DFT results

[r²SCAN ΔSCF on r²SCAN+rVV10 geometries] bare AlN(10-10) surface, C atom (in C4H12NSi; bonded to 3 H and Si; one of 2 alike) of reacted SiMe3(NMe2) (split into C4H12NSi (on Al and N) and CH3 (on Al)), coverage 1.08 per nm² (remark: its lab check passed, but had no case like this; other products may be lower): C 1s XPS binding energy referred to the vacuum level of the surface before adsorption and calibrated to a single measured peak = 289.17 eV